DFT results

| Formula | Symmetry | Theory | Electron mean free path λ (300 K) [nm] |
|---|---|---|---|
| Ti2W4Tc | #139 | phonons alone in PBEsol, at 300 K | 12.2 |
| ScPd3Ag | #65 | phonons alone in PBEsol, at 300 K | 26.7 |
| MgCuGe | P4/nmm | phonons alone in PBEsol, at 300 K | 15.0 |
| LaSi | Cmcm | phonons alone in PBEsol, at 300 K | 4.5 |
| NiAs-type cobalt monoantimonide | #194 | phonons alone in PBEsol, at 300 K | 9.2 |
| AcOsN2 | #123 | phonons alone in PBEsol, at 300 K | 16.5 |
| NbMoN | #129 | phonons alone in r²SCAN, at 300 K | 12.5 |
| MgRh2Sn | #225 | phonons alone in PBEsol, at 300 K | 31.3 |
| La4P3Se | #221 | phonons alone in PBEsol, at 300 K | 12.1 |
| Ti2B2C | #166 | phonons alone in PBEsol, at 300 K | 44.2 |
| ZrTaCN | P4/mmm | phonons alone in PBEsol, at 300 K | 5.0 |
| LuGe | Cmcm | phonons alone in PBEsol, at 300 K | 8.7 |
| PbThTe | #129 | phonons alone in PBEsol, at 300 K | 19.9 |
| Rh2P | Fm-3m | phonons alone in PBEsol, at 300 K | 24.9 |
| Pt5CdP | #123 | phonons alone in PBEsol, at 300 K | 12.5 |
| L21 ScNi2Al | - | phonons alone in PBEsol, at 300 K | 7.4 |
| CaRh2Si2 | I4/mmm | phonons alone in r²SCAN, at 300 K | 15.7 |
| Pd2Be | #139 | phonons alone in PBEsol, at 300 K | 27.0 |
| BaAu | #62 | phonons alone in PBEsol, at 300 K | 6.3 |
| Ac2Ni2I | #166 | phonons alone in PBEsol, at 300 K | 4.5 |
| Lu2AsBr2 | #164 | phonons alone in PBEsol, at 300 K | 9.9 |
| Mg3Ti2B10 | #191 | phonons alone in PBEsol, at 300 K | 28.9 |
| KPdPb | #11 | phonons alone in PBEsol, at 300 K | 6.5 |
| Y2PPo | #166 | phonons alone in PBEsol, at 300 K | 8.2 |
| Li2PtGa | #216 | phonons alone in PBEsol, at 300 K | 10.8 |
| PdPtCd2 | #123 | phonons alone in PBEsol, at 300 K | 38.4 |
| ζ-Ti4N3 | - | phonons alone in PBEsol, at 300 K | 3.2 |
| ZrBeGa | #187 | phonons alone in PBEsol, at 300 K | 7.1 |
| Ti2AsN | #194 | phonons alone in PBEsol, at 300 K | 9.5 |
| L12 yttrium trialuminide | - | phonons alone in PBEsol, at 300 K | 17.9 |
| Pt2CuIn | #139 | phonons alone in PBEsol, at 300 K | 30.0 |
| RuSb | #62 | phonons alone in PBEsol, at 300 K | 2.3 |